{"formula": "Ta2NbW3C6", "sg": "Cm", "xc": "MS-PBEl", "density of states within about 0.4 eV of the Fermi level [states/eV per atom]": 0.503}
{"formula": "γ-TiAl", "sg": "P4/mmm", "case": "In_{Al}, 1-in-16 replacement", "xc": "PBEsol", "density of states within about 0.4 eV of the Fermi level [states/eV per atom]": 0.881}
{"formula": "ytterbium nickel phosphide YbNi4P2", "sg": "P42/mnm", "case": "Ni_{P}^{0}, supercell of 28 atoms", "xc": "PBEsol", "density of states within about 0.4 eV of the Fermi level [states/eV per atom]": 1.770}
{"formula": "iron cobalt antimonide Fe2Co3Sb4", "sg": "Cm", "xc": "SOGGA", "density of states within about 0.4 eV of the Fermi level [states/eV per atom]": 0.753, "spin polarisation near the Fermi level [%]": -19.79, "largest spin moment on one atom [μB]": 2.450}
{"formula": "Hf4N", "sg": "Cmmm", "xc": "PBEsol", "density of states within about 0.4 eV of the Fermi level [states/eV per atom]": 0.635}
{"formula": "Co4Ag5Cu3 intermetallic", "sg": "P3m1", "case": "Fe_{Co} (next to 9 Co and 3 Cu), doped with 8.33% iron", "xc": "r²SCAN", "density of states within about 0.4 eV of the Fermi level [states/eV per atom]": 0.550, "spin polarisation near the Fermi level [%]": -51.61, "net spin moment of the cell [μB]": 23.24, "largest spin moment on one atom [μB]": 3.017}
{"formula": "C15 TiCo₂", "sg": "Fd3̄m, cubic", "case": "substitutional potassium on the titanium site, 1/8 substitution", "xc": "r²SCAN", "density of states within about 0.4 eV of the Fermi level [states/eV per atom]": 1.281}
{"formula": "antiperovskite La3InN", "xc": "LDA", "density of states within about 0.4 eV of the Fermi level [states/eV per atom]": 0.575}
{"formula": "tungsten nickel boride W2NiB2", "sg": "Immm", "xc": "HSE06", "density of states within about 0.4 eV of the Fermi level [states/eV per atom]": 0.224}
{"formula": "ScHf3Al8 intermetallic", "sg": "P3m1", "case": "Si_{Al} (site 3 of 4), 1-in-24 replacement", "xc": "MGGAC", "density of states within about 0.4 eV of the Fermi level [states/eV per atom]": 0.334}
{"formula": "ScHfZr6 intermetallic", "sg": "Amm2", "case": "Hf_{Sc}^{0}, supercell of 32 atoms", "xc": "PBEsol", "density of states within about 0.4 eV of the Fermi level [states/eV per atom]": 1.008}
{"formula": "SrRh2Sn2 intermetallic", "sg": "P4/nmm", "case": "Rh_{Sn}^{0} (4-fold site), supercell of 30 atoms", "xc": "PBEsol", "density of states within about 0.4 eV of the Fermi level [states/eV per atom]": 0.592}
{"formula": "AuNiBi intermetallic", "sg": "F-43m", "case": "Au_{Bi}^{0}, supercell of 24 atoms", "xc": "PBEsol", "density of states within about 0.4 eV of the Fermi level [states/eV per atom]": 0.614}
{"formula": "PdPt5NiSn intermetallic", "sg": "Pmmm", "xc": "r²SCAN", "remark": "doubtful: the average over energy may be far from the value at the Fermi level itself, and can even change the other way", "density of states within about 0.4 eV of the Fermi level [states/eV per atom]": 1.175}
{"formula": "Ta2MoSi2C5", "sg": "P3m1", "case": "Al_{Si} (site 1 of 2), 1-in-8 replacement", "xc": "r²SCAN", "density of states within about 0.4 eV of the Fermi level [states/eV per atom]": 0.381}
{"formula": "LaCd3 intermetallic", "sg": "P63/mmc", "xc": "HSE06", "density of states within about 0.4 eV of the Fermi level [states/eV per atom]": 0.549}
{"formula": "Mg9Zr3ZnCu23 intermetallic", "sg": "P31m", "xc": "r²SCAN", "density of states within about 0.4 eV of the Fermi level [states/eV per atom]": 0.402}
{"formula": "Y2AuCu4Ga3 intermetallic", "sg": "P-4m2", "case": "V_{Cu}^{0} (site 1 of 3), supercell of 30 atoms", "xc": "PBEsol", "density of states within about 0.4 eV of the Fermi level [states/eV per atom]": 0.554}
{"formula": "WMo4Ge10", "sg": "Fmmm", "case": "Bi substituting for Ge (next to 5 Ge, 2 Mo and 3 W), 1 in 30", "xc": "optPBE-vdW", "density of states within about 0.4 eV of the Fermi level [states/eV per atom]": 0.273}
{"formula": "Ta2NbW5 intermetallic", "sg": "P-4m2", "case": "Sc_{Nb}, 1-in-4 replacement", "xc": "PBEsol", "density of states within about 0.4 eV of the Fermi level [states/eV per atom]": 0.625}
{"formula": "TaNbPt14", "sg": "P4/mmm", "xc": "r²SCAN", "density of states within about 0.4 eV of the Fermi level [states/eV per atom]": 0.823}
{"formula": "TaMo3Se6Te2", "sg": "P-6m2", "xc": "rVV10", "density of states within about 0.4 eV of the Fermi level [states/eV per atom]": 0.284, "shear modulus (Hill average) [GPa]": 19.45, "Young's modulus (Hill average) [GPa]": 50.82, "elastic constant C11 [GPa]": 98.72, "elastic constant C12 [GPa]": 54.90, "elastic constant C13 [GPa]": 16.85}
{"formula": "cobalt hafnium silicide Co2Hf3Si4", "sg": "C2/m", "case": "V_{Co}^{0}, supercell of 27 atoms", "xc": "HSEsol", "density of states within about 0.4 eV of the Fermi level [states/eV per atom]": 0.362}
{"formula": "NbNi2Al5 intermetallic", "sg": "C2/m", "case": "Fe_{Ni}, 1-in-8 replacement", "xc": "PBEsol", "density of states within about 0.4 eV of the Fermi level [states/eV per atom]": 0.322}
{"formula": "Zr2Nb3Fe intermetallic", "sg": "R-3m", "case": "Sc_{Nb}, doped with 16.7% scandium", "xc": "HSE06", "density of states within about 0.4 eV of the Fermi level [states/eV per atom]": 0.672}
{"formula": "Zr4SnSe5Te5", "sg": "P3m1", "case": "Sn_{Te}^{0} (site 4 of 5), supercell of 45 atoms", "xc": "MVS", "density of states within about 0.4 eV of the Fermi level [states/eV per atom]": 0.256}
{"formula": "Nb2PtPd9 intermetallic", "sg": "P4/mmm", "xc": "rev-vdW-DF2", "density of states within about 0.4 eV of the Fermi level [states/eV per atom]": 0.528}
{"formula": "TiNb2Sb", "sg": "P42/mmc", "case": "neutral Nb vacancy, 32-atom cell", "xc": "PBEsol", "density of states within about 0.4 eV of the Fermi level [states/eV per atom]": 1.038}
{"formula": "La4CSe3", "sg": "P2/c", "case": "neutral Se vacancy (site 3 of 3), 32-atom cell", "xc": "HSE06", "density of states within about 0.4 eV of the Fermi level [states/eV per atom]": 0.360}
{"formula": "Zr3GeN", "sg": "Cmcm", "case": "Hf_{Zr} (14-fold site), 1-in-18 replacement", "xc": "r²SCAN", "density of states within about 0.4 eV of the Fermi level [states/eV per atom]": 0.427}
{"formula": "Pd3Ag intermetallic", "sg": "Cmmm", "case": "Zn_{Pd} (next to 4 Ag and 8 Pd), 1-in-27 replacement", "xc": "r2SCAN+D3(BJ)", "density of states within about 0.4 eV of the Fermi level [states/eV per atom]": 0.905}
{"formula": "Ca2PtAl3 intermetallic", "sg": "R-3m", "case": "Mg_{Ca}, doped with 12.5% magnesium", "xc": "r²SCAN", "density of states within about 0.4 eV of the Fermi level [states/eV per atom]": 0.403}